With r2SCAN+rVV10, we obtain for Hf16Ta4TlC16Sb8 [P-3m1] a heat of formation of -0.85 eV per atom.

Calculations on SnHgCuCsS₄ [C2, monoclinic] with r2SCAN+rVV10 yield a heat of formation of -0.63 eV per atom.

With r2SCAN, we obtain for PdMg₉Si₁₀P₂₀ [P1, triclinic] a heat of formation of -0.45 eV per atom.

Calculations on HgSn13Se26 [R-3] with r2SCAN+rVV10 yield a heat of formation of -0.43 eV per atom.